cadmium metastannate in P2_1/m by SCAN (remark: doubtful) => directionally averaged hole effective mass (harmonic mean) 0.941 m0
Pd5Ti3 in P4/mmm, Cd substitutional on Pd (Cd_Pd) (next to 2 Pd and 8 Ti), substituted fraction x = 1/20 by r²SCAN => substitutional energy 1.09 eV
TaGe2 in P3112 by SOGGA => electronic density of states near the Fermi level (within about 0.4 eV) 0.322 states/eV per atom
AlZrHf2 in P4/mmm by r2SCAN+SOC => electronic density of states near the Fermi level (within about 0.4 eV) 0.783 states/eV per atom
Cr3V in P4/mmm, neutral Cr antisite on the vanadium site (Cr_V), 32 atoms/cell by HSE06 => electronic density of states near the Fermi level (within about 0.4 eV) 0.432 states/eV per atom
Zn4Pd5Sc(110) in P4/mmm, 9.0 Å slab by r²SCAN => surface formation energy 1.16 J/m2
calcium orthostannate in Pbam, Y substitutional on Sn (Y_Sn), substituted fraction x = 1/4 by PBEsol => total magnetization of the cell 1 μB, maximum site-projected spin moment 0.263 μB
Sn3Ag12Sb in Fmm2 by PBEsol => electronic density of states near the Fermi level (within about 0.4 eV) 0.252 states/eV per atom, excess enthalpy over a mechanical mixture of Pmmn Ag3Sn and Pmmn Ag3Sb -1.405 meV per atom
SnHf2GeO8 in C2/m by DD-r2SCANH => calculated largest energy gap near the Fermi level 4.632 eV, calculated energy gap between occupied and unoccupied states 4.632 eV
SnHf2S6, neutral missing S atom (v_S) in a sheet, 36-atom supercell, referenced to the pure elements by PET-OMat-S (machine-learned potential) => E_f 1.25 eV
covellite CuS in P63/mmc, neutral Cu vacancy (3-fold site), 36-atom cell, S-rich by PET-MAD-S 1.6 (machine-learned potential) => E_f 0.25 eV
IrFe5(101) in P4/mmm, 10.7 Å slab by SevenNet-l3i5 (machine-learned potential) => surface formation energy 2.24 J/m2
Nb4TaSe2S2(001) in C2/m, 6.9 Å slab by PBEsol => work function Φ 3.61 eV
copper zinc silicon sulfide in Pmn2_1, Pt substitutional on Zn (Pt_Zn), substituted fraction x = 1/4 by r²SCAN => lattice parameter a 7.372 Å, length of lattice vector b 6.312 Å, lattice constant c 6.155 Å, ⟨d⟩ from the doped site to its 4 NNs 2.385 Å, relative variation of the volume per atom -0.088 %
Zn5PdMg2 in I4/mmm, Cu substitutional on Mg (Cu_Mg), substituted fraction x = 1/8 by HSE06 (remark: doubtful: the k-mesh, or the interpolation on it, may be too coarse) => electronic density of states near the Fermi level (within about 0.4 eV) 0.231 states/eV per atom
Sn2Hg2Ag3CuS4Se4 in P1 by r²SCAN => average distance between Ag and its 4 nearest neighbours 2.592 Å
NiCo2Fe(110) in P4mm, 3.5 Å slab by r²SCAN => electronic density of states near the Fermi level (within about 0.2 eV) 0.916 states/eV per atom, electron spin polarization in an energy window around E_F -78.68 %, maximum site-projected spin moment 3.093 μB
V4SnC2Se in P-6m2, (11-20) surface, 7.7 Å film by SevenNet-l3i5 (machine-learned potential) => surface formation energy 1.76 J/m2
AlIn5NP5 in Cm, neutral missing In atom (v_In) (site 1 of 5), 24-atom supercell, referenced to the pure elements by HSE06 (remark: doubtful: it includes the strain energy of another functional's geometry) => E_f 4.56 eV
Pd2Au3In3 in P31m, Cd substituting for Au, 1 in 9 by HSE06 (remark: doubtful) => electronic density of states near the Fermi level (within about 0.4 eV) 0.211 states/eV per atom
LaCo2P2 in P4/nmm by r²SCAN => lattice parameter a 4.037 Å, lattice constant c 9.241 Å, crystal density 7.027 g/cc, average nearest-neighbour interatomic distance 2.440 Å, shortest nearest-neighbor distance 2.252 Å
GaGeSb in R-3m by r²SCAN => lattice parameter a 4.222 Å, lattice constant c 31.40 Å
ScSr2O3Cl(100) in P4/nmm, 10.2 Å slab by BEEF-vdW => calculated electronic band gap 2.30 eV
Sn2Te3 in R-3m by r2SCAN+rVV10 => lattice parameter a 4.225 Å, lattice constant c 30.80 Å
SnNi4Sr2Sb3 in P-4m2, neutral missing Sb atom (v_Sb) (4-fold site), 30-atom supercell, referenced to the pure elements by MACE-MPA-0 (machine-learned potential) => E_f 2.13 eV
Y3Ge2(101) in P4/mbm, 7.3 Å slab by PBEsol => electronic density of states near the Fermi level (within about 0.2 eV) 1.037 states/eV per atom
Cs2PoCl2Br4(101) in I4/mmm, 12.5 Å slab by HISS+SOC => ionization energy 7.12 eV
AlMn2O6, (10-10) surface slab, around 8 Å in thickness, indices relative to the ordered structure's axes, outermost Mn exchanged for Cr by LDA => magnetic moment per atom 0.22 μB/atom
Cu3Si in Pm-3m, (111) surface, 6.2 Å film by PBEsol (remark: doubtful) => work function Φ 4.87 eV
Al3Ag5 in P-4m2, neutral missing Ag atom (v_Ag) (site 3 of 4), 32-atom supercell, Ag-rich conditions by OFR2 (remark: doubtful: it includes the strain energy of another functional's geometry) => E_f 0.74 eV
Hg4Cd3MgTe8 in Pm, Pb substitutional on Hg (Pb_Hg) (site 1 of 4), substituted fraction x = 1/8 by PBEsol => substitutional energy 0.36 eV
GaTaHfC in P-3m1, In substitutional on Ga (In_Ga), substituted fraction x = 1/8 by PBEsol => substitutional energy 0.51 eV